DFT results

| Formula | System | Method | Remark | Result |
|---|---|---|---|---|
| (B, Y)-codoped w-AlN with B on 12.5% and Y on 12.5% of cation sites | zero stress, single Al36B6Y6N48 SQS, homogeneous polarization switching via the nonpolar h-BN-like phase | r²SCAN | not checked against measurements | switching barrier 281.9 meV per formula unit; energy of the reversed state relative to the start, with the dopants left in place -19.3 meV per formula unit |
| wurtzite ZnO with Na on 8.33% of the cation sites and Al on 8.33% of the cation sites | stress-free, one quasi-random Zn40Na4Al4O48 cell, single domain | r2SCAN+rVV10 | not checked against measurements | piezoelectric constant e33 1.33 C/m²; piezoelectric constant e31 -0.58 C/m²; piezoelectric constant e15 -0.49 C/m²; piezoelectric constant e31,f of a clamped film -1.32 C/m² |